HfTiNbPd (space group P4mm) by DFT-PBEsol → Debye temperature (elastic) 292.4 K
Pd2Pt3Te (space group C2/m) by DFT-r2SCAN → Debye temperature (elastic) 189.0 K
Sc₆IrTe₂ (space group P31m), Se(Te) defect, 1 of 12 replaced by DFT-PBEsol → substitution energy -0.47 eV
Co2Ni2GeSi3 (space group Fmm2), (110) surface, 11.0 Å film by DFT-PBEsol → density of states within about 0.2 eV of the Fermi energy 0.576 states/eV per atom, maximum local spin moment 0.200 Bohr magnetons
Ni₄CuIn (space group F4̄3m), In(Ni)⁰ defect, 24-atom cell, chemical potentials of the pure elements by SevenNet-0 (machine-learned potential) (remark: not the ground state) → formation enthalpy 0.60 eV
Ca₂HgBr₆ (space group C2/m), isolated sheet, 4-layer by rVV10 → theoretical direct band gap 1.752 eV
PtSnTe(100) (space group Pca2₁), film 9.7 angstroms in thickness by BEEF-vdW → density of states within about 0.2 eV of the Fermi energy 0.377 states/eV per atom
RhCoHgAl (space group F4̄3m) by SOGGA → theoretical bandgap 0.00 eV